Calculated properties

crystal  system  functional  remark  C_Q (e²qQ/h) of ⁶⁷Zn [MHz]
reduced-density amorphous InGaZnO₄ (ρ = 5.24 g cm⁻³)  Zn atom (bonded to 4 O at 1.89 to 2.17 Å), defect-free quenched configuration #3  HSE06 on r²SCAN geometries  such values missed their lab check; a learned potential made the glass  30.3